Calculated properties

MoO2Br2 adsorbed on Mo(110) by detailed balance with unit sticking on optB88-vdW//rev-vdW-DF2 (remark: the same calculation in rev-vdW-DF2 missed its lab check on binding energies) → log10 of the rate constant for desorption in s⁻¹ at 200 °C -38.3, log10 of the rate constant for desorption in s⁻¹ at 300 °C -28.5, log10 of the rate constant for desorption in s⁻¹ at 400 °C -21.6
CH3NH2/TiSi2(021) adsorption system (C49 phase, Si outermost layer, axes ordered a < c < b) by detailed balance with unit sticking on optB88-vdW//rev-vdW-DF2 (remark: the same calculation in rev-vdW-DF2 missed its lab check on binding energies) → log10 of the rate constant for desorption in s⁻¹ at 200 °C 6.7, log10 of the rate constant for desorption in s⁻¹ at 300 °C 8.3, log10 of the rate constant for desorption in s⁻¹ at 400 °C 9.4
CH3NH2 adsorbate on Ru(0001) by detailed balance with unit sticking on r2SCAN+rVV10//rev-vdW-DF2 (remark: the same calculation in rev-vdW-DF2 missed its lab check on binding energies) → log10 of the rate constant for desorption in s⁻¹ at 200 °C 1.3, log10 of the rate constant for desorption in s⁻¹ at 300 °C 3.9, log10 of the rate constant for desorption in s⁻¹ at 400 °C 5.7
adsorbed SiCl3N(CH3)2 on silicon-terminated MoSi2(10-11) (hexagonal polymorph) by detailed balance with unit sticking on rev-vdW-DF2 (remark: this method missed its lab check on binding energies) → log10 of the rate constant for desorption in s⁻¹ at 200 °C 11.0, log10 of the rate constant for desorption in s⁻¹ at 300 °C 12.1, log10 of the rate constant for desorption in s⁻¹ at 400 °C 12.8